With DFT-HSE06, we obtain for lanthanum silicon aluminum tantalum oxide glass (Si/(La+Si+Al+Ta) = 0.34, Al/(La+Si+Al+Ta) = 0.19, Ta/(La+Si+Al+Ta) = 0.1) (remark: a learned potential made the glass) a calculated energy gap including band tails of 5.629 eV. Calculations on SiMgON glass (32.8 at.% Si, 5.8 at.% Mg, 41.1 at.% O and 20.2 at.% N) with DFT-r2SCAN (remark: a learned potential made the glass) yield a calculated energy gap including band tails of 3.617 eV.